First-principles data

We ran r2SCAN+rVV10 on a single Ir adatom on 3%-biaxially-tensile-strained graphene and found that its d_TS(ad–C), shortest, lowest-barrier hop is 2.01 Å, its elevation above the unadsorbed surface's outermost atom at the activated state of the easiest hop is 1.89 Å, its Bader charge at the saddle point of the lowest-barrier hop is 0.17 e and its magnitude of the Hirshfeld atomic spin population N↑ − N↓ of the adatom at the easiest hop's saddle point is 0.83 μ_B.